First-principles data

scalar-relativistic r2SCAN predicts that an isolated pair of neutral O and Y atoms (lowest electronic state found, head-on collision, by centre-of-mass energy) (remark: not checked against measurements) has a minimum approach distance at an energy of 1000 eV of 0.4301 angstrom and a minimum approach distance at an energy of 3000 eV of 0.2796 angstrom.
LAK on r2SCAN geometries gives an O atom (bonded to 1 Ga and 2 Zn at 1.82 to 1.92 Å) in a-InGaZnO₄ at a low density of 5.53 g/cm³ (defect-free, quenched sample 6) (remark: such values missed their lab check; a learned potential made the glass) a ¹⁷O QCC (C_Q) of -4.06 MHz.
r2SCAN predicts that an O atom (bonded to 3 In and 1 Ga; 2.68 Å from the defect) at an O vacancy holding two H (charge +2; as one H on metal and a hydroxyl; the missing O was bonded to 2 In and 2 Ga; nearest metals Ga at 2.0 Å, In at 2.2 Å, Ga at 2.2 Å, In at 2.7 Å and Ga at 3.4 Å) in amorphous indium gallium oxide with an atomic In:Ga ratio of 3:1 (remark: not checked against measurements; a learned potential made the glass; without the cell's charged background, about 0.2 eV higher per unit of positive charge; with the core hole its sign may differ) has an initial-state O 1s binding energy relative to the average for oxygen in the defect-free film of 0.42 eV and an O 1s binding energy shift in the initial-state approximation, relative to the same atom without the defect of 0.41 eV.
HSE06 (relaxed in HSE06) gives the O-site F dopant in amorphous InGaZnO (In/Ga/Zn = 4/1/1) (at an O site originally bonded to Ga at 1.98 Å, Zn at 2.05 Å, In at 2.11 Å, In at 2.21 Å, Fermi level at the conduction band minimum, against ½F2 and ½O2) (remark: a learned potential made the glass; not checked against measurements; one site in one model; may include the glass's own relaxation) an energy of formation for charge state +1 of -1.05 eV and an energy of formation for charge state -1 of 0.46 eV.
r2SCAN+rVV10 predicts that iPrOH adsorbed on β-Si3N4(0001) with 6.0 OH and 6.0 NH per nm² (coverage 0.67 per nm², intact) (remark: the surface is metastable, as it has a lower form) has a shortest O-H···O hydrogen bond length, from surface H to acceptor O of 1.70 angstrom, a maximum adsorption-induced C–O bond length change of 0.022 angstrom and a maximum adsorption-induced O–H bond length change of 0.016 angstrom.
transition-state theory on PBE0-D3(BJ) gives the gas-phase reaction InH2(NEtMe) → InH + HNEtMe (remark: not checked against measurements) a base-10 logarithm of the high-pressure limiting rate constant (in s⁻¹) at 200 °C of -7.0, a base-10 logarithm of the high-pressure limiting rate constant (in s⁻¹) at 300 °C of -3.4 and a base-10 logarithm of the high-pressure limiting rate constant (in s⁻¹) at 400 °C of -0.9.
r2SCAN with half a core hole predicts that an O atom (neighbours Ga at 1.82 Å (which has 4 O), Ga at 1.96 Å (6 O), Zn at 1.97 Å (5 O)) in amorphous In-Ga-Zn oxide (In:Ga:Zn = 1:2:1) (defect-free, quenched sample 3, 1 eV broadening, energy scale calibrated to ZnO's measured peak) (remark: such values missed their lab check; a learned potential made the glass) has an O K-edge onset energy (σ = 0.25 Mb) of 532.61 eV, a center of gravity of the O K-edge absorption from 528 to 548 eV of 539.07 eV, an O K-edge XAS peak position (1st of 3 peaks) of 535.4 eV, an O K-edge XAS peak position (peak 2 of 3) of 538.0 eV and a position of the 3rd of 3 oxygen K-edge X-ray absorption peaks of 542.9 eV.
rev-vdW-DF2 gives TaNF₃* decomposition to TaF₃* + N* on the N termination of ε-TaN(101̄1) (remark: this method missed its lab check) an energy barrier for the surface reaction from the adsorbed initial state of 3.95 eV.